We ran MS-PBEl on Pd2SeTeS2 [P1, no. 1] (remark: doubtful: it includes the strain energy of another functional's geometry) and found that its E_mix (ref. Pd2SeS3 and Pd2SeTe3, both P21) is 24.24 meV per atom.